We ran AM05 on ScZr2Ga6 in P6/mmm (remark: doubtful: it includes the strain energy of another functional's geometry) and found that its formation energy is -0.56 eV/atom.
When Be2ZnCdSe4 in Pc is calculated with PBEsol, the static dielectric constant is 9.5.
When HfW2ZrSi4 in Pm is calculated with TM, the density of states within about 0.2 eV of the Fermi level is 0.259 states/eV per atom.
When Hf2ZrCo3Zn3In3 in Imm2 is calculated with PET-OMat-S (machine-learned potential), the bulk modulus is 123 GPa.